DFT results

According to HISS, N-vacancy defect near the interface of an amorphous Al₂O₃ film on amorphous Si₃N₄ (4.1 Å into the amorphous Si3N4 from interface 2, at a site bonded to 2 Si) (remark: one site in one model; shallow levels aren't counted; its rebonding leaves an atom further out short of a bond) has a preferred charge state for a Fermi level at the valence band top of amorphous Si₃N₄ of 3 e and a stable charge q with the Fermi energy at the amorphous Si₃N₄ conduction-band edge of -1 e.